When an ordered monolayer of the phosphonic acid C12H24F3O3P (R-PO(OH)2 → RPO3H* + ½ H2, R = 12,12,12-trifluorododecyl) on bare Al(111) surface (surface density 3.63 molecules per nm², 1 in each cell) is calculated with rev-vdW-DF2 (remark: not checked against measurements; a thicker slab binds a little more weakly), the reaction energy per molecule relative to the uncoated surface and gas-phase molecules (negative = favorable) is -3.48 eV and the area-normalised energy of reaction between the uncoated substrate and the vapour (negative when exothermic) is -12.6 eV/nm².
When an ordered monolayer of the thiol C12H23F3S (R-SH → RS* + H*, R = 12,12,12-trifluorododecyl, H* on a surface anion) on adsorbate-free wurtzite-structure ZnO(10$\bar{1}$0) (surface density 3.98 molecules per nm², 2 in each cell) is calculated with r2SCAN+rVV10 on rev-vdW-DF2 geometries (remark: not checked against measurements), the reaction energy per molecule relative to the uncoated surface and gas-phase molecules (negative = favorable) is -2.99 eV.
When an ordered monolayer of the phosphonic acid C6H2F5O3P (R-PO(OH)2 → RPO3H* + H*, R = pentafluorophenyl, H* on a surface anion) on clean GaN(10$\bar{1}$0) (surface density 3.04 molecules per nm², 1 in each cell) is calculated with rev-vdW-DF2 (remark: not checked against measurements; protons moved, so the layer isn't quite the equation's product), the reaction energy per molecule relative to the uncoated surface and gas-phase molecules (negative = favorable) is -5.54 eV and the area-normalised energy of reaction between the uncoated substrate and the vapour (negative when exothermic) is -16.9 eV/nm².
When an ordered monolayer of the carboxylic acid C9H18O2 (R-COOH → RCOO* + ½ H2, R = octyl) on clean RuAl(110) (surface density 3.99 molecules per nm², 1 in each cell) is calculated with BEEF-vdW on rev-vdW-DF2 geometries (remark: not checked against measurements; r2SCAN+rVV10's magnetism here may be an artefact), the reaction energy per molecule relative to the uncoated surface and gas-phase molecules (negative = favorable) is -1.64 eV and the work function of the bare surface is 4.90 eV.
We ran rev-vdW-DF2 on an ordered monolayer of the carboxylic acid C12H22O2 (R-COOH → RCOO* + ½ H2, R = undec-10-enyl) on bare Co(0001) (4.76 molecules per nm², 1 per cell) (remark: not checked against measurements) and found that its reaction energy per molecule relative to the uncoated surface and gas-phase molecules (negative = favorable) is -1.87 eV, its area-normalised energy of reaction between the uncoated substrate and the vapour (negative when exothermic) is -8.9 eV/nm² and its work function of the bare surface is 5.23 eV.
When an ordered monolayer of the alkyne C20H38 (C-H* + R-C≡CH → C-CH=CHR*, R = octadecyl) on diamond(111), with one H on each top C atom (5.21 molecules per nm², 2 per cell) is calculated with r2SCAN+rVV10 on rev-vdW-DF2 geometries (remark: not checked against measurements), the reaction energy per molecule relative to the uncoated surface and gas-phase molecules (negative = favorable) is -2.79 eV.
When an ordered monolayer of the silanetriol C18H40O3Si (O-H* + R-Si(OH)3 → O-Si(OH)2R* + H2O, R = octadecyl) on hydroxylated monoclinic HfO2(001), with 7.6 bridging OH per nm² (3.79 molecules per nm², 1 per cell) is calculated with optB88-vdW on rev-vdW-DF2 geometries (remark: not checked against measurements; the silanes aren't cross-linked), the reaction energy per molecule relative to the uncoated surface and gas-phase molecules (negative = favorable) is -3.25 eV.
When an ordered monolayer of the sulfonic acid C10H5F17O3S (R-SO3H → RSO3* + H*, R = 1H,1H,2H,2H-perfluorodecyl, H* on a surface anion) on bare monoclinic ZrO2(-111) (2.25 molecules per nm², 1 per cell) is calculated with r2SCAN+rVV10 on rev-vdW-DF2 geometries (remark: not checked against measurements), the reaction energy per molecule relative to the uncoated surface and gas-phase molecules (negative = favorable) is -4.04 eV.